DFT results

r2SCAN gives GeVO2 (R-3m) a fraction of incident solar radiation absorbed by a flat surface of 38 %, a visible light transmission (VLT) at 200 nm film thickness of 0.00 %, a −ε′/ε″ (555 nm) of 1.53 and a reflectivity at 555 nm of 61 %.